{"formula": "wurtzite aluminum nitride", "sg": "P63mc", "case": "defect pair of N-site C and a vacant Al site, charge -1, spin 1/2, about Cs symmetry, nucleus: N with 3 Al at 1.87 to 1.89 Å, with the most spin", "xc": "DD-PBE0 on HSE06 geometries", "remark": "this charge is never the stable one", "¹⁴N isotropic hyperfine coupling constant [MHz]": 29.6, "¹⁴N anisotropic hyperfine constant b (A∥ = a + 2b) [MHz]": 36.1, "C_Q(¹⁴N) [MHz]": 5.25, "∫(ρ↑ − ρ↓) dV over the atom's Voronoi cell [electrons]": 0.790}
{"formula": "beta-Si3N4", "sg": "P63/m", "case": "interstitial N, charge -2, spin 1/2, about C1 symmetry, nucleus: N with 3 Si at 1.70 to 1.86 Å, 2.07 Å from the atom with the most spin", "xc": "DD-PBE0 on HSE06 geometries", "remark": "this charge is never the stable one", "¹⁴N isotropic hyperfine coupling constant [MHz]": 11.6, "¹⁴N anisotropic hyperfine constant b (A∥ = a + 2b) [MHz]": 19.5, "C_Q(¹⁴N) [MHz]": 0.48, "∫(ρ↑ − ρ↓) dV over the atom's Voronoi cell [electrons]": 0.352}
{"formula": "sinoite (disilicon dinitride oxide)", "case": "Si-site Zn, charge -1, spin 1/2, about C1 symmetry, nucleus: N with 3 Si at 1.72 to 1.73 Å, 2.72 Å from the atom with the most spin", "xc": "PBEsol on HSE06 geometries", "¹⁴N isotropic hyperfine coupling constant [MHz]": 0.78, "¹⁴N anisotropic hyperfine constant b (A∥ = a + 2b) [MHz]": 2.81, "C_Q(¹⁴N) [MHz]": -1.73, "∫(ρ↑ − ρ↓) dV over the atom's Voronoi cell [electrons]": 0.054}
{"formula": "wurtzite gallium(III) nitride", "case": "Ga-site Li, charge 0, spin 1, about Cs symmetry, nucleus: N with 3 Ga at 1.89 to 1.91 Å and 1 Li at 1.91 Å, 3.4 Å from the atom with the most spin, mean of 2 alike", "xc": "PBEsol on HSE06 geometries", "¹⁴N isotropic hyperfine coupling constant [MHz]": 1.99, "¹⁴N anisotropic hyperfine constant b (A∥ = a + 2b) [MHz]": 2.00, "C_Q(¹⁴N) [MHz]": -1.69, "∫(ρ↑ − ρ↓) dV over the atom's Voronoi cell [electrons]": 0.101}
{"formula": "c-boron nitride", "case": "vacant B site, charge -1, spin 1, about Cs symmetry, nucleus: N with 3 B at 1.51 to 1.52 Å, with the most spin, mean of 2 alike", "xc": "DFT-HSE06", "¹⁴N isotropic hyperfine coupling constant [MHz]": 27.3, "¹⁴N anisotropic hyperfine constant b (A∥ = a + 2b) [MHz]": 16.4, "C_Q(¹⁴N) [MHz]": 2.19, "asymmetry parameter η": 0.02, "∫(ρ↑ − ρ↓) dV over the atom's Voronoi cell [electrons]": 0.616, "s contribution to the site's PAW-sphere spin magnetisation [electrons]": 0.027}